According to rev-vdW-DF2, COOH on Mo(110) with 4.5 preadsorbed N(CH3)2 per nm² (1.12 nm² cell) (remark: the layer rearranges into a higher form than its reference, and a lower one may exist) has a closest O(ads)–Mo(surf) contact of 2.15 Å, a closest C(ads)–Mo(surf) contact of 2.13 Å, a largest O-C bond length inside the adsorbate of 1.37 Å and an O–H bond length in the adsorbate of 0.98 Å.